Calculated properties

PdPt2NiGe2 (palladium platinum nickel germanide) [P3m1], [1-100] axis strained by +3%, remaining dimensions unchanged by DFT-r2SCAN => density of states within about 0.2 eV of the Fermi level 0.382 states/eV per atom, energy relative to the unstrained cell 9.821 meV/atom, uniaxial stress, positive in tension 6.899 GPa
MgCo2Ge [P4/mmm] by mBEEF => density of states within about 0.2 eV of the Fermi level 0.311 states/eV per atom, mean Fermi velocity 4.503 10⁵ m/s, spin polarisation near the Fermi level 31.95 %, largest spin moment on one atom 0.305 μB
MnCoCdSi (manganese cobalt cadmium silicide) [P4mm] by WC => density of states within about 0.2 eV of the Fermi level 0.389 states/eV per atom, mean Fermi velocity 4.220 10⁵ m/s, spin polarisation near the Fermi level 1.14 %, largest spin moment on one atom 2.438 μB
Rh5GaAs (rhodium gallium arsenide) [P4/mmm] by AM05+SOC => density of states within about 0.2 eV of the Fermi level 0.856 states/eV per atom
PtTi7 intermetallic [Fm-3m] by AM05 (remark: doubtful: the average over energy may be far from the value at the Fermi level itself, and can even change the other way) => density of states within about 0.2 eV of the Fermi level 1.728 states/eV per atom
Sc5PSe4 [I4/m], -0.8% [100] uniaxial strain by DFT-PBEsol => density of states within about 0.2 eV of the Fermi level 0.504 states/eV per atom, energy relative to the unstrained cell 0.588 meV/atom, uniaxial stress, positive in tension -1.173 GPa
ScIr2Cd [Fm-3m], on the lattice of ScIr2In by DFT-HSE06 => density of states within about 0.2 eV of the Fermi level 0.354 states/eV per atom, mean Fermi velocity 8.853 10⁵ m/s
VMn2GaO6 (vanadium manganese gallium oxide) [R3], +1.6% biaxial strain parallel to (0001) by DFT-PBEsol => density of states within about 0.2 eV of the Fermi level 0.376 states/eV per atom, spin polarisation near the Fermi level 99.74 %, largest spin moment on one atom 3.590 μB, energy relative to the unstrained cell 5.053 meV/atom, mean in-plane stress, positive in tension 5.458 GPa
CdRuNi2C (cadmium ruthenium nickel carbide) [P4/mmm], +3% [100] uniaxial strain by DFT-PBEsol => density of states within about 0.2 eV of the Fermi level 0.448 states/eV per atom, energy relative to the unstrained cell 8.161 meV/atom, uniaxial stress, positive in tension 7.139 GPa
BaMnSb (barium manganese antimonide) [P4/nmm] by v2-sregTM (remark: not the ground state) => density of states within about 0.2 eV of the Fermi level 0.620 states/eV per atom, spin polarisation near the Fermi level -82.62 %, largest spin moment on one atom 3.737 μB
NbO (niobium oxide) [Pm-3m] by DFT-HSE06 => density of states within about 0.2 eV of the Fermi level 0.235 states/eV per atom
Fe5Co2Ni [I4/mmm] by DFT-r2SCAN => density of states within about 0.2 eV of the Fermi level 0.580 states/eV per atom, spin polarisation near the Fermi level -55.69 %, largest spin moment on one atom 2.991 μB